With RPBE, we obtain for a Si dangling bond (backed by three C) near the interface of nitrided SiO2 on the polar faces of 4H-SiC (0.7 Å into the 4H-SiC from interface 1, the Si face, (0001), of 4H-SiC against nitrided SiO2, total charge 0, reaction: Si• + H2 → Si-H + H) (remark: one path at one site in one model; the end was held apart, and is no minimum; the same calculation in HSE06 missed its lab check) a ΔE_rxn of 0.73 eV.
With HISS, we obtain for near-interface V_N, Si₃N₄ on the polar faces of GaN (3.9 Å into the GaN from interface 1, the Ga face, (0001), of GaN against Si3N4, total charge +2, reaction: H in the N vacancy → the vacancy + H on a nearby anion) (remark: one path at one site in one model; the products have a lower arrangement; not checked against measurements) a ΔE_rxn of 1.30 eV.